formula	space group	system	theory	remark	result
interstitial Al in amorphous Al2SiO5	-	total charge +3, EF halfway between the band edges, sample mean over cells with the metal at each cell's lowest-energy site	HSE06 on r2SCAN geometries	not checked against measurements; a learned potential made the glass	solution energy (against a free Al atom) -5.36 eV
NiAl (nickel monoaluminide)	Pm-3m	Ru atom occupying an Al lattice site	optB86b-vdW on r2SCAN geometries	not checked against measurements	solution energy (against bulk Ru and bulk Al) 2.09 eV